Computed values

crystal & space group & theory & result \\
\hline
TaPd$_{5}$Al$_{2}$ & I4/mmm & r²SCAN & bulk modulus 197 GPa \\
MnGa$_{2}$Br$_{6}$Cl$_{2}$ & C2/m & r2SCAN+U+rVV10 & hole mass (at 17° from [10−1]) 3.4 m_e; hole mass (along b) 13 m_e; hole mass (at 20° from [101]) 37 m_e \\
C$_{6}$H$_{13}$N$_{3}$O$_{2}$S & P$\bar{1}$ & r2SCAN+rVV10 & electrons per atom (filled shells, N 2p) 3.7; band centre from the valence band top (filled shells, N 2p) -4.55 eV; electrons per atom (filled shells, S 3p) 2.6; band centre from the valence band top (filled shells, S 3p) -4.42 eV \\
Fe2Rh5Al & Pbam & r²SCAN & site moments (Fe) 3.41 μB; site moments (Al) -0.06 μB \\
ScNb$_{2}$Rh$_{9}$ & P4/mmm & r²SCAN & plasma frequency 5.38 eV; rms Fermi velocity 5.15 ×10⁵ m/s; resistivity times mean free path 9.26 ×10⁻¹⁶ Ω m²; lowest plasma frequency 4.82 eV; highest plasma frequency 5.64 eV; resistivity times mean free path along best axis 8.37 ×10⁻¹⁶ Ω m² \\
TiIr & Cmmm & r²SCAN & bulk modulus 242 GPa \\
Ca2Ag6Ga & R-3m & r²SCAN & volume 20.7 Å³ per atom \\
Ba$_{6}$O$_{5}$Se & C2/m & r²SCAN & formation energy -2.60 eV per atom \\
Magnéli phase V$_{6}$O$_{11}$ & - & r2SCAN+U & hole mass (at 14° from b) 2.8 m_e; hole mass (at 15° from the normal to the bc plane) 9.2 m_e; hole mass (at 4° from the normal to the ab plane) 12 m_e \\
BaSrMgSe$_{3}$ & Pnma & r2SCAN+rVV10 & nearest neighbours (Mg–Se) 2.54 Å; nearest neighbours (Sr–Se) 3.07 Å; nearest neighbours (Ba–Se) 3.28 Å \\
AgZnSb & C2/m & r²SCAN & calculated band gap with spin-orbit coupling 0.00 eV \\
MgCu$_{2}$P$_{2}$ & P$\bar{3}$m1 & r²SCAN & calculated band gap 0.00 eV \\